PET-OMat-S (machine-learned potential) run on GeSi5 (P3m1), +2.25% biaxial strain in the (0001) plane finished: lowest ω_opt(Γ) (< 0 if imaginary) = 88.44 1/cm
PET-MAD-S 1.6 (machine-learned potential) run on Os4Hg3Si3 (C2/m) finished: lowest ω_opt(Γ) (< 0 if imaginary) = 30.44 1/cm
PET-OMat-S (machine-learned potential) run on tin selenide, atomically thin sheet, same cell size and shape as GeSe finished: lowest ω_opt(Γ) (< 0 if imaginary) = 24.88 1/cm
Tersoff (force field) run on cubic zinc oxide (#216), +3.6% shear, axes [001] and [110] finished: lowest ω_opt(Γ) (< 0 if imaginary) = 648.7 1/cm
PET-OMat-S (machine-learned potential) run on chalcopyrite silver indium selenide, biaxially strained by -2% in the (001) plane finished: lowest ω_opt(Γ) (< 0 if imaginary) = 25.55 1/cm
PBEsol run on NaBi (P4/mmm), at 1 GPa finished: lowest ω_opt(Γ) (< 0 if imaginary) = 110.0 1/cm
MACE-MPA-0 (machine-learned potential) run on cubic barium titanate, biaxially strained by -1.5% in the (001) plane finished: lowest ω_opt(Γ) (< 0 if imaginary) = -250.9 1/cm
PBE run on orthorhombic Ir2RuTiO8 (#47) finished: lowest ω_opt(Γ) (< 0 if imaginary) = -135.9 1/cm
PBE run on AlB2-type TaB2 (P6/mmm) finished: lowest ω_opt(Γ) (< 0 if imaginary) = 397.6 1/cm
MACE-MPA-0 (machine-learned potential) run on orthorhombic Al8MoTi3 (#44) finished: lowest ω_opt(Γ) (< 0 if imaginary) = 101.7 1/cm
MACE-MPA-0 (machine-learned potential) run on BaSrNb2O6 (P4/mmm) finished: lowest ω_opt(Γ) (< 0 if imaginary) = 40.28 1/cm
SevenNet-l3i5 (machine-learned potential) run on rhombohedral Mn2FeAuO6 (#146) finished: lowest ω_opt(Γ) (< 0 if imaginary) = 76.91 1/cm
PBE run on hexagonal cadmium sulfide finished: lowest ω_opt(Γ) (< 0 if imaginary) = 43.42 1/cm
PBE run on MoReS4, sheet, -1.6% biaxial strain in its plane finished: lowest ω_opt(Γ) (< 0 if imaginary) = 114.6 1/cm
PBE run on orthorhombic ordered Mg0.75Zn0.25O (#65), +2.4% biaxial strain parallel to (001), zero out-of-plane strain finished: lowest ω_opt(Γ) (< 0 if imaginary) = 126.6 1/cm, average high-frequency dielectric constant = 3.781
LDA run on 1T-hafnium diselenide, biaxially strained by -2% in the (0001) plane finished: lowest ω_opt(Γ) (< 0 if imaginary) = 109.7 1/cm
PET-OMat-S (machine-learned potential) run on rhombohedral MoNb (#166) finished: lowest ω_opt(Γ) (< 0 if imaginary) = 169.0 1/cm
PET-OMat-S (machine-learned potential) run on trigonal HfMgAg2Se4 (#164) finished: lowest ω_opt(Γ) (< 0 if imaginary) = 10.40 1/cm
MACE-MPA-0+D3(BJ) (machine-learned potential) run on monoclinic Al2Ga2PSb3 (#6), biaxially strained by +0.75% in the (001) plane finished: lowest ω_opt(Γ) (< 0 if imaginary) = 51.68 1/cm
LDA run on cubic Cd2RuLi (#225) finished: lowest ω_opt(Γ) (< 0 if imaginary) = 145.8 1/cm
SevenNet-0 (machine-learned potential) run on trigonal Zr6C5N (#164) finished: lowest ω_opt(Γ) (< 0 if imaginary) = 81.97 1/cm
PBE+D3(BJ) run on WMoS2Se2 (P-6m2), at 2 GPa finished: lowest ω_opt(Γ) (< 0 if imaginary) = 39.40 1/cm
GFN1-xTB (tight binding) run on 3R-molybdenum disulfide (#160), +1.5% biaxial strain parallel to (0001), zero out-of-plane strain (remark: doubtful: it relaxed to a cell whose proportions differ from the given one's by over 8%) finished: lowest ω_opt(Γ) (< 0 if imaginary) = 232.7 1/cm
EAM (force field) run on hexagonal AuPt (#187) finished: lowest ω_opt(Γ) (< 0 if imaginary) = 65.55 1/cm
MACE-MPA-0 (machine-learned potential) run on orthorhombic WTiO5 (#31) finished: lowest ω_opt(Γ) (< 0 if imaginary) = 35.96 1/cm
r²SCAN run on tetragonal indium monoselenide (#140), same cell size and shape as InTe finished: lowest ω_opt(Γ) (< 0 if imaginary) = -45.70 1/cm
PET-OMAD-S (machine-learned potential) run on Zr3N (R-3c), -1.5% biaxial strain in the (0001) plane finished: lowest ω_opt(Γ) (< 0 if imaginary) = 109.3 1/cm
PBE run on cubic SrTiO3 (Pm-3m), +2.25% shear strain between [110] and [001] finished: lowest ω_opt(Γ) (< 0 if imaginary) = -149.6 1/cm
MACE-MPA-0 (machine-learned potential) run on Pb2FeO3 (Immm) finished: lowest ω_opt(Γ) (< 0 if imaginary) = -150.4 1/cm
SevenNet-0 (machine-learned potential) run on orthorhombic Ga3InAs2Sb2 (#35), biaxially strained by +1% in the (001) plane finished: lowest ω_opt(Γ) (< 0 if imaginary) = 60.34 1/cm
PBE run on L10 PtZn (P4/mmm), -3.6% biaxial strain in the (001) plane, other dimensions held finished: lowest ω_opt(Γ) (< 0 if imaginary) = 169.8 1/cm
PET-OMat-S (machine-learned potential) run on rhombohedral Al2BiVO6 (#146) finished: lowest ω_opt(Γ) (< 0 if imaginary) = 130.9 1/cm